| crystal | symmetry | method | electron effective mass [electron masses] |
|---|---|---|---|
| Ba<sub>2</sub>CaB<sub>2</sub>Se<sub>6</sub> | C2/m | HISS | 0.77 |